DFT results

DFT-r2SCAN gives Ta2Nb8Rh (space group C2/m) an average Bader charge of Ta of -0.13 e, an average Bader charge of Nb of 0.21 e and an average Bader charge of Rh of -1.44 e.

DFT-r2SCAN gives Al2PtZr (space group Cmcm) an average Bader charge of Zr of 1.50 e, an average Bader charge of Pt of -3.85 e and an average Bader charge of Al of 1.17 e.

DFT-r2SCAN gives PtTi6C4 (space group Cmcm) an average Bader charge of Ti of 1.63 e, an average Bader charge of Pt of -2.05 e and an average Bader charge of C of -1.93 e.

DFT-r2SCAN predicts that InPt4Mg3 (space group I4/mmm) has an average Bader charge of Mg of 1.63 e, an average Bader charge of Pt of -1.40 e and an average Bader charge of In of 0.72 e.

DFT-r2SCAN predicts that Ga3Pt7 (space group C2/m) has an average Bader charge of Pt of -0.42 e and an average Bader charge of Ga of 0.97 e.

DFT-r2SCAN predicts that InRhMg (space group P42/mmc) has an average Bader charge of Mg of 1.54 e, an average Bader charge of Rh of -1.59 e and an average Bader charge of In of 0.05 e.

DFT-r2SCAN predicts that Nb4Ta2Ti5 (space group C2/m) has an average Bader charge of Ti of 0.67 e, an average Bader charge of Ta of -0.52 e and an average Bader charge of Nb of -0.57 e.

DFT-r2SCAN gives InAg6Ca5 (space group Immm) an average Bader charge of Ca of 1.34 e, an average Bader charge of Ag of -1.12 e and an average Bader charge of In of -0.01 e.

r2SCAN+rVV10 gives GaSbS (space group Cmc21) an average Bader charge of Ga of 0.94 e, an average Bader charge of Sb of -0.01 e and an average Bader charge of S of -0.94 e.

r2SCAN+U predicts that Mn2Ca2O5 (space group Ima2) has an average Bader charge of Ca of 1.59 e, an average Bader charge of Mn of 1.73 e and an average Bader charge of O of -1.33 e.

DFT-r2SCAN predicts that BaZnC2O6 (space group R-3) has an average Bader charge of Ba of 1.70 e, an average Bader charge of Zn of 1.49 e, an average Bader charge of C of 2.36 e and an average Bader charge of O of -1.32 e.

DFT-r2SCAN gives Pa3MnBa4O12 (space group Im-3m) an average Bader charge of Ba of 1.59 e, an average Bader charge of Mn of 1.53 e, an average Bader charge of Pa of 2.77 e and an average Bader charge of O of -1.35 e.

r2SCAN+rVV10 predicts that GaPbCsSe3 (space group Cmcm) has an average Bader charge of Cs of 0.81 e, an average Bader charge of Pb of 0.97 e, an average Bader charge of Ga of 1.01 e and an average Bader charge of Se of -0.93 e.

DFT-r2SCAN gives IrBa3O6 (space group Fm-3m) an average Bader charge of Ba of 1.58 e, an average Bader charge of Ir of 2.33 e and an average Bader charge of O of -1.18 e.

DFT-r2SCAN gives Sn3CoY2 (space group Cm) an average Bader charge of Y of 1.55 e, an average Bader charge of Co of -0.74 e and an average Bader charge of Sn of -0.78 e.

DFT-r2SCAN gives AgCu2Pd (space group Cmmm) an average Bader charge of Pd of -0.33 e, an average Bader charge of Cu of 0.19 e and an average Bader charge of Ag of -0.04 e.

DFT-r2SCAN gives Rh4Ni2Hf2B (space group I4/mmm) an average Bader charge of Hf of 1.80 e, an average Bader charge of Ni of -0.25 e, an average Bader charge of Rh of -0.79 e and an average Bader charge of B of 0.06 e.

r2SCAN+U+rVV10 gives Tl2WI2Cl4 (space group C2/m) an average Bader charge of Tl of 0.72 e, an average Bader charge of W of 1.92 e, an average Bader charge of I of -0.43 e and an average Bader charge of Cl of -0.62 e.

DFT-r2SCAN predicts that Fr3TeF8 (space group I-42m) has an average Bader charge of Fr of 0.94 e, an average Bader charge of Te of 3.15 e and an average Bader charge of F of -0.75 e.

r2SCAN+rVV10 predicts that AcLiFr2Br6 (space group Fm-3m) has an average Bader charge of Fr of 0.87 e, an average Bader charge of Li of 0.91 e, an average Bader charge of Ac of 2.13 e and an average Bader charge of Br of -0.80 e.

DFT-r2SCAN gives Pt3NiW (space group C2/c) an average Bader charge of W of 1.32 e, an average Bader charge of Ni of 0.20 e and an average Bader charge of Pt of -0.50 e.

DFT-r2SCAN gives Ga2InIr3 (space group P4/mmm) an average Bader charge of Ir of -0.89 e, an average Bader charge of In of 0.85 e and an average Bader charge of Ga of 0.91 e.

DFT-r2SCAN gives CoY2Ge3 (space group Cm) an average Bader charge of Y of 1.59 e, an average Bader charge of Co of -0.67 e and an average Bader charge of Ge of -0.84 e.

DFT-r2SCAN predicts that Ba6Ru3O12Cl2 (space group P-3m1) has an average Bader charge of Ba of 1.62 e, an average Bader charge of Ru of 1.92 e, an average Bader charge of O of -1.15 e and an average Bader charge of Cl of -0.85 e.